Computed values

Q: What does HSE06 give for the (110) facet of AuCu₄ [I4/m] (12.4 Å thick)?
A: The E_vac − EF is 4.16 eV.

Q: What does r2SCAN give for Ru substituting for Nb in A15 Nb3Al [Pm-3n] (1 in 24)?
A: The ΔE_sub is -0.85 eV.

Q: What does PBEsol give for a Mo-on-Nb substitution (Mo(Nb)) in NbGaF₆ [P312] (1 out of 6)?
A: The net spin magnetization integrated over the cell is 1 μB.

Task: estimate the r²SCAN+SOC result for La₂YBiTe₂ [C2].
Answer: volume per atom 33.4 Å^3/atom

Q: What does PBEsol+DMFT give for a Co-on-Ir substitution (Co(Ir)) in CaMg₄Ir [Pmma] (1 out of 4)?
A: The largest long-lived d-shell local moment in the paramagnetic state is 0.268 μB and the largest instantaneous d-electron local moment is 1.271 μB.

Task: estimate the HSE06 result for the (101̄0) facet of Y₂Pt₃Cu [P6₃/mmc] (4.7 Å thick).
Answer: E_vac − EF 3.55 eV

Task: estimate the r2SCAN result for a Sn-on-Ta substitution (Sn(Ta)) in TiTa₂Mo [Immm] (1 out of 18) (remark: doubtful: the average over energy may be far from the value at the Fermi level itself, and can even change the other way).
Answer: electronic density of states near the Fermi level (within about 0.4 eV) 1.018 states/eV per atom

Task: estimate the HSE06 result for an In-on-Zn substitution (In(Zn)) (next to 4 Te) in ordered ZnSe₀.₂₅Te₀.₇₅ [Pmm2] (1 out of 16).
Answer: computed maximum bandgap in the neighbourhood of the Fermi energy 1.740 eV and computed energy of the lowest unoccupied state relative to the highest occupied state 0.000 eV

Q: What does LDA give for Ag2Cu3Al2 [P3m1] (remark: doubtful: the k-mesh, or the interpolation on it, may be too coarse)?
A: The electronic density of states near the Fermi level (within about 0.4 eV) is 0.234 states/eV per atom.

Task: estimate the LDA result for the (010) surface of MgTe2 [Pnnm] (14.1 Å film) (remark: doubtful: it includes the strain energy of another functional's geometry).
Answer: specific surface energy 0.42 J/m²

Q: What does optB88-vdW give for RuCu₈Al₃ [P3m1]?
A: The electronic density of states near the Fermi level (within about 0.4 eV) is 0.376 states/eV per atom.

Q: What does HSE06 give for the (110) facet of lithium aluminum ditelluride [I4̄2d] (6.7 Å thick)?
A: The conduction band minimum below the vacuum level is 3.52 eV.

Task: estimate the HSE06 result for a Ti-on-Sc substitution (Ti(Sc)) (site 3 of 4) in YSc₄InN₆ [P3m1] (1 out of 12).
Answer: ΔE_sub 0.82 eV

Task: estimate the HSE06 result for a Zn-on-Si substitution (Zn(Si)) in yttrium disilicide [P6/mmm] (1 out of 16).
Answer: electronic density of states near the Fermi level (within about 0.4 eV) 0.406 states/eV per atom

Q: What does PBEsol give for a Si-on-As substitution (Si(As)) in NaMgAsO₄ [I4̄] (1 out of 5)?
A: The net spin magnetization integrated over the cell is 1 μB and the max. atomic spin moment ms is 0.199 μB.

Task: estimate the mTASK result for AgGaP2Se6 [C2].
Answer: me* 0.38 m0